Simulation summary

Task: estimate the PBEsol result for monoclinic RbLiTl2BrCl3 in Pm (remark: without LO-TO splitting).
Answer: top zone-centre optical mode 347 cm^-1